Computed values

Crystal & Space group & Functional & Result \\
\hline
Mg$_8$Sb & I4/mmm & r2SCAN meta-GGA & field gradient Vzz (Sb) -6.76 ×10²¹ V/m²; field gradient's asymmetry (Sb) 0.00; quadrupole coupling size (Sb) 88.7 MHz; highest NQR line (Sb) 26.6 MHz \\
LaScIn & P4/nmm & r2SCAN meta-GGA & energy of formation -0.48 eV/atom \\
Ca$_2$NpIr$_3$ & R$\bar{3}$m & r2SCAN meta-GGA & interband ε2 (0.5 eV) 28; interband ε2 (0.75 eV) 31; interband ε2 (1 eV) 34; interband ε2 (1.25 eV) 28; interband ε2 (1.5 eV) 26; interband ε2 (2 eV) 21 \\
C$_9$H$_6$O$_7$Sr & P$\bar{1}$ & HSE06 hybrid DFT & calculated least direct gap 4.30 eV; calculated band gap with spin-orbit coupling 4.30 eV \\
Sr$_2$Ir$_4$GeSb$_3$ & P$\bar{4}$m2 & r2SCAN meta-GGA & nearest neighbours (Ir–Ge) 2.57 Å; nearest neighbours (Ir–Sb) 2.57 Å; nearest neighbours (Sr–Sb) 3.40 Å \\
ordered RbI$_{0.5}$Cl$_{0.5}$ & R$\bar{3}$m & r2SCAN+rVV10 & field gradient Vzz (Rb) 0.28 ×10²¹ V/m²; field gradient's asymmetry (Rb) 0.00; quadrupole coupling size (Rb) 0.905 MHz; highest NQR line (Rb) 0.452 MHz; field gradient Vzz (I) 4.42 ×10²¹ V/m²; field gradient's asymmetry (I) 0.00 \\
Sr$_2$CaInN & P4/mmm & r2SCAN+rVV10 & wavelength (dip in reflectance) 650 nm; reflectance (dip in reflectance) 26 % \\
LaMg2Au2Sn2 & R-3m & r2SCAN meta-GGA & quadrupole coupling size (Mg) 5.27 MHz; highest NQR line (Mg) 1.58 MHz \\